| crystal | space group | method | result |
|---|---|---|---|
| Al2Sb3F15 | P31m | hybrid DFT (HSE06) | computed least direct gap 6.80 eV; computed band gap with spin-orbit coupling 6.65 eV |
| YCoGaTe5 | P1 | r2SCAN+rVV10 | formation energy -0.67 eV per atom |
| Pb6Se5 | C2/m | r2SCAN+rVV10 | shear modulus 17 GPa; Young's modulus 46 GPa |
| (ClOF3)(ClF3) | P212121 | r2SCAN+rVV10 | volume 15.0 Å³ per atom |
| TiPd5Se | P4/mmm | DFT (r2SCAN) | shear modulus 46 GPa; Young's modulus 125 GPa |
| Zn2MoSiN4 | Pc | DFT (r2SCAN) | formation energy -0.66 eV per atom |
| RbN | P4/nmm | DFT (r2SCAN) | density 2.25 g/cm³; energy above competing phases 16 meV/atom; cohesive energy 2.89 eV/atom; states at Fermi level 0.41 per eV per atom |
| La13Ti10OsO42 | R3 | r2SCAN+U | shear modulus 80 GPa; Young's modulus 207 GPa |